DFT results

crystal  theory  remark  calculated electronic gap not counting tail states [eV]
Se₀.₃₆₉S₀.₂₅₆Sb₀.₂₄Ge₀.₁₃₅ glass  HSE06  a learned potential made the glass  2.33
amorphous As20Ge19S61  HSE06  a learned potential made the glass  2.93
amorphous As24Ge11.5Si11Se53.5  r²SCAN+D3  a learned potential made the glass  1.81
Se₀.₆₄₅Sb₀.₂₄Ge₀.₁₁₅ glass  HSE06  a learned potential made the glass  2.01